Calculated properties

Task: estimate the r²SCAN result for an ordered alloy with Ge substituting for 1 of 32 Si atoms in Si (Fd-3m) (Si31Ge (I-43m), uncharged cell, pure shear stress on (111) along [11-2], other stresses zero).
Answer: E_strain at shear strain γ = 1.4% 0.7 meV per atom, E_strain at shear strain γ = 3.5% 4.5 meV per atom, E_strain at shear strain γ = 7% 17.6 meV per atom, E_strain at shear strain γ = 10.5% 38.3 meV per atom, E_strain at shear strain γ = 14% 65.1 meV per atom and E_strain at shear strain γ = 17.5% 97.0 meV per atom

Task: estimate the r²SCAN result for NiSi (Pnma) (MnP structure with b < a < c, under (001) biaxial tension, equal in-plane strains, zero out-of-plane normal stress).
Answer: strain energy at 14% biaxial strain 241.9 meV per atom

Task: estimate the r²SCAN result for Si3N4 (P6_3/m) (β-Si3N4-type phase, tensile loading in the [10-10] direction, all other stresses zero).
Answer: stored elastic energy at 22.5% elongation 510.0 meV per atom

Q: What does r²SCAN give for RuAl (Pm-3m) (sheared along [-1-11] on (112), cell otherwise free to relax) (remark: past the first instability in r2SCAN)?
A: The E_strain at shear strain γ = 24.5% is 215.8 meV per atom, the E_strain at shear strain γ = 25.4% is 228.7 meV per atom, the E_strain at shear strain γ = 26.2% is 240.8 meV per atom and the E_strain at shear strain γ = 28% is 264.0 meV per atom.

Q: What does r²SCAN give for Al (Fm-3m) (sheared along [11-2] on (111), cell otherwise free to relax)?
A: The E_strain at shear strain γ = 1.4% is 0.4 meV per atom, the E_strain at shear strain γ = 3.5% is 2.4 meV per atom, the E_strain at shear strain γ = 7% is 9.4 meV per atom, the E_strain at shear strain γ = 10.5% is 19.9 meV per atom and the E_strain at shear strain γ = 14% is 32.5 meV per atom.

Q: What does r²SCAN give for NiAl (Pm-3m) (sheared along [1-11] on (110), cell otherwise free to relax)?
A: The E_strain at shear strain γ = 21% is 66.7 meV per atom, the E_strain at shear strain γ = 24.5% is 86.2 meV per atom, the E_strain at shear strain γ = 28% is 107.1 meV per atom, the E_strain at shear strain γ = 28.9% is 112.8 meV per atom, the E_strain at shear strain γ = 29.8% is 118.4 meV per atom and the E_strain at shear strain γ = 31.5% is 129.6 meV per atom.

Task: estimate the r²SCAN result for an ordered alloy with Sc substituting for 1 of 2 Ga atoms in GaN (P6_3mc) (wurtzite, charge-neutral GaScN2 supercell, space group P3m1, Sc occupying entire (0001) planes, uniaxial tension along [0001], other stress components relaxed).
Answer: stored elastic energy at 15% elongation 151.5 meV per atom, stored elastic energy at 17.5% elongation 201.9 meV per atom, stored elastic energy at 18.9% elongation 230.7 meV per atom, stored elastic energy at 20% elongation 253.9 meV per atom, stored elastic energy at 21.2% elongation 279.7 meV per atom and stored elastic energy at 22.5% elongation 304.7 meV per atom

Task: estimate the r²SCAN result for Ge (Fd-3m) (strained along the (111) plane normal, no lateral cell relaxation).
Answer: stored elastic energy at 1.2% elongation 1.7 meV per atom, stored elastic energy at 3% elongation 10.0 meV per atom, stored elastic energy at 6% elongation 37.2 meV per atom, stored elastic energy at 9% elongation 78.3 meV per atom, stored elastic energy at 12% elongation 129.8 meV per atom and stored elastic energy at 15% elongation 188.1 meV per atom